Simulation summary

Task: estimate the DD-PBE0 on HSE06 geometries result for the point defect Co_{Hf} in m-HfO₂ (charge 0, spin 5/2, about C1 symmetry, nucleus: Co with 6 O at 1.85 to 2.14 Å, part of the defect and with the most spin) (remark: not checked against measurements; a lower, rearranged state exists).
Answer: C_Q(⁵⁹Co) 163 MHz

Task: estimate the HSE result for the point defect Co_{Si} in Si (charge -1, spin 1, about Cs symmetry, nucleus: Co with 4 Si at 2.31 to 2.33 Å, part of the defect and with the most spin) (remark: not checked against measurements).
Answer: C_Q(⁵⁹Co) 69.0 MHz and EFG asymmetry (V_xx − V_yy)/V_zz 0.07